r²SCAN+rVV10 gives neutral antisite silver on the iron sublattice in Fe<sub>2</sub>CuAgO<sub>4</sub> (P-6m2, #187) (32-atom cell) (remark: doubtful: a missing or small moment may come from starting with too little spin, or none) a total spin magnetic moment of the cell of 34.92 μ_B.
N12 gives an aluminum dopant on a vanadium site in orthorhombic V<sub>2</sub>O<sub>5</sub> (Pmmn, #59) (1 in 8) a total spin magnetic moment of the cell of 2 μ_B and a largest atomic spin magnetic moment of 1.323 μ_B.
WC gives an iron dopant on a silicon site in beta-cristobalite SiO<sub>2</sub> (I-42d, #122) (1 in 8) a total spin magnetic moment of the cell of 4 μ_B and a largest atomic spin magnetic moment of 2.998 μ_B.
r²SCAN+D4 predicts that a neutral vacancy on the indium sublattice (site 1 of 7) in In<sub>7</sub>P<sub>2</sub>As<sub>4</sub>Sb (R3m, #160) (42-atom cell) (remark: doubtful: the moment doesn't fit the electron count, so bands are partly filled on this k-mesh) has a total spin magnetic moment of the cell of 1.802 μ_B and a largest atomic spin magnetic moment of 0.373 μ_B.
PBEsol gives a molybdenum dopant on an aluminum site in B2 AlRh (1 in 16) (remark: doubtful) a total spin magnetic moment of the cell of 1.913 μ_B.
PBEsol gives P substituting for S (site 3 of 4) in YKGeS4 (P2_1) (site fraction 1/16) a total spin magnetic moment of the cell of 1 μ_B and a largest atomic spin magnetic moment of 0.309 μ_B.
PBEsol predicts that an arsenic dopant on a selenium site (next to 1 Ge and 1 Si) in SnGe<sub>2</sub>SiSe<sub>8</sub> (P-4, #81) (1 in 16) has a total spin magnetic moment of the cell of 1 μ_B and a largest atomic spin magnetic moment of 0.308 μ_B.
LDA gives neutral antisite molybdenum on the lithium sublattice in MoLi<sub>2</sub>OF<sub>5</sub> (Cm, #8) (27-atom cell) a total spin magnetic moment of the cell of 5.992 μ_B and a largest atomic spin magnetic moment of 2.086 μ_B.
r2SCAN gives a phosphorus dopant on a sulfur site (next to 2 Be) in ZnHgBeS<sub>3</sub> (Imm2, #44) (1 in 15) a total spin magnetic moment of the cell of 1 μ_B and a largest atomic spin magnetic moment of 0.224 μ_B.
r²SCAN+D3(BJ) predicts that a neutral vacancy on the nitrogen sublattice (site 1 of 3) in AlGa<sub>2</sub>N<sub>3</sub> (P-4m2, #115) (48-atom cell) (remark: doubtful: the cell isn't fully relaxed) has a total spin magnetic moment of the cell of 1 μ_B and a largest atomic spin magnetic moment of 0.053 μ_B.
vdW-DF gives an iodine dopant on a selenium site (2-fold site) in a sheet of GaSe<sub>2</sub> (1 in 48) a total spin magnetic moment of the cell of 1 μ_B and a largest atomic spin magnetic moment of 0.287 μ_B.
r²SCAN+D3(BJ) predicts that Cu substituting for Mg (site 2 of 3) in Mg3CdZn4S8 (Cm) (1 in 6) (remark: doubtful: the moment doesn't fit the electron count, so bands are partly filled on this k-mesh) has a total spin magnetic moment of the cell of 0.894 μ_B and a largest atomic spin magnetic moment of 0.385 μ_B.
r2SCAN gives a copper substitutional in hcp Fe (P6<sub>3</sub>/mmc, #194) (1 in 36) (remark: doubtful: the cells may be in different spin or electronic states, so their differences needn't come from the stated change) a total spin magnetic moment of the cell of 90.64 μ_B.
r²SCAN+rVV10 gives an iron dopant on a manganese site in MnCsCl<sub>3</sub> (Pm-3m, #221) (1 in 8) a total spin magnetic moment of the cell of 1 μ_B and a largest atomic spin magnetic moment of 4.509 μ_B.
r2SCAN gives a neutral Hf vacancy in La2Hf3O9 (I23) (28-atom cell) a total spin magnetic moment of the cell of 4 μ_B and a largest atomic spin magnetic moment of 0.837 μ_B.
r2SCAN gives neutral antisite aluminum on the chromium sublattice (site 2 of 2) in AlCr<sub>2</sub>ScS<sub>6</sub> (R3, #146) (30-atom cell) a total spin magnetic moment of the cell of 15 μ_B and a largest atomic spin magnetic moment of 2.905 μ_B.
r2SCAN gives a selenium dopant on a bromine site in PbFCl-type BaFBr (1 in 8) a total spin magnetic moment of the cell of 0.999 μ_B and a largest atomic spin magnetic moment of 0.504 μ_B.
LDA predicts that a neutral native iridium interstitial in IrNiSr<sub>3</sub>O<sub>6</sub> (R-3c, #167) (44-atom cell) has a total spin magnetic moment of the cell of 10.99 μ_B and a largest atomic spin magnetic moment of 1.480 μ_B.
r2SCAN predicts that neutral antisite aluminum on the manganese sublattice (next to 4 Fe and 4 Mn) in AlFeMn<sub>2</sub> (F-43m, #216) (32-atom cell) (remark: doubtful: a reported test of magnetic order or of stability may not show what is said of it) has a total spin magnetic moment of the cell of 69.02 μ_B and a largest atomic spin magnetic moment of 3.565 μ_B.
r2SCAN predicts that a neutral vacancy on the scandium sublattice (site 2 of 2) in Al<sub>2</sub>ScN<sub>3</sub> (P3m1, #156) (48-atom cell) (remark: doubtful) has a total spin magnetic moment of the cell of 2.999 μ_B.
LDA gives Sb substituting for Se (next to 1 Cu and 2 In) in CuIn4AlSe8 (P-42m) (1 in 16) (remark: doubtful) a total spin magnetic moment of the cell of 0.301 μ_B and a largest atomic spin magnetic moment of 0.063 μ_B.
r2SCAN gives a neutral vacancy on the bromine sublattice in RbBrCl<sub>2</sub> (P6<sub>3</sub>/mmc, #194) (32-atom cell) a total spin magnetic moment of the cell of 0.995 μ_B and a largest atomic spin magnetic moment of 0.211 μ_B.
PBEsol gives a neutral vacancy on the oxygen sublattice (4-fold site) in FeInBi<sub>2</sub>O<sub>6</sub> (R3, #146) (30-atom cell) a total spin magnetic moment of the cell of 15 μ_B and a largest atomic spin magnetic moment of 3.918 μ_B.
BLYP predicts that a strontium dopant on a potassium site (next to 3 Bi and 6 K) in BiK<sub>2</sub>Rb (P-6m2, #187) (1 in 12) (remark: doubtful: the moment doesn't fit the electron count, so bands are partly filled on this k-mesh) has a total spin magnetic moment of the cell of 0.500 μ_B and a largest atomic spin magnetic moment of 0.057 μ_B.
BLYP+U predicts that neutral antisite chromium on the phosphorus sublattice in VCrP<sub>2</sub>O<sub>8</sub>F<sub>2</sub> (P-1, #2) (28-atom cell) has a total spin magnetic moment of the cell of 7.001 μ_B and a largest atomic spin magnetic moment of 2.814 μ_B.
PBEsol gives a nitrogen dopant on an oxygen site (6-fold site) in La<sub>2</sub>O<sub>3</sub> (C2/m, #12) (under -1% of biaxial strain in the (11-20) plane, 1 in 18) (remark: doubtful) a total spin magnetic moment of the cell of 1 μ_B and a largest atomic spin magnetic moment of 0.522 μ_B.
PBEsol gives a scandium dopant on a calcium site in Ti<sub>3</sub>Ca<sub>2</sub>O<sub>8</sub> (C2/m, #12) (1 in 8) (remark: doubtful) a total spin magnetic moment of the cell of 0.251 μ_B and a largest atomic spin magnetic moment of 0.020 μ_B.
r2SCAN predicts that a cobalt dopant on a platinum site (next to 4 Cu and 8 Pt) in CuPt<sub>6</sub>Sb (P4/mmm, #123) (1 in 24) (remark: doubtful) has a total spin magnetic moment of the cell of 3.384 μ_B.
MS0 predicts that Ir substituting for Sn in LiNbO3-type ZnSnO3 (R3c) (1 in 8) has a total spin magnetic moment of the cell of 1 μ_B and a largest atomic spin magnetic moment of 0.699 μ_B.
SOGGA predicts that a cadmium dopant on an aluminum site (next to 8 Al and 4 Ta) in Al<sub>5</sub>NiTaTi (P4/mmm, #123) (1 in 20) (remark: doubtful) has a total spin magnetic moment of the cell of 3.467 μ_B.
r2SCAN gives a palladium dopant on a copper site in Cu<sub>2</sub>SiS<sub>3</sub> (Cmc2<sub>1</sub>, #36) (1 in 12) a total spin magnetic moment of the cell of 1 μ_B and a largest atomic spin magnetic moment of 0.403 μ_B.
HSE06 predicts that a neutral vacancy on the indium sublattice (site 5 of 7) in GaIn<sub>7</sub>AsSb<sub>7</sub> (P1, #1) (48-atom cell) (remark: doubtful) has a total spin magnetic moment of the cell of 0.490 μ_B and a largest atomic spin magnetic moment of 0.024 μ_B.